DFT results

In on Sn's site in ThSnTe3 (Pnma) was studied in r2SCAN+rVV10, where its spectral width of the emission at room temperature equals 0.26 eV and its HR factor of the defect equals 21.9.

Substitutional As on the Se site (As(Se)) in YRbSe₂ (R3̄m) was studied in r2SCAN+rVV10, where its spectral width of the emission at room temperature equals 0.36 eV and its HR factor of the defect equals 20.9.

Within r2SCAN+rVV10, substitutional Ga on the Sn site (Ga(Sn)) in SnTlCl₅ (C2/m) is found to have a spectral width of the emission at room temperature of 0.73 eV and a HR factor of the defect of 65.0.